Computed values

r2SCAN+rVV10 gives orthorhombic RbSnBr3 (rubidium tin bromide) in Pnma a hole self-trapping energy of 0.785 eV and a position of the hole polaron level relative to the valence band edge of 1.93 eV.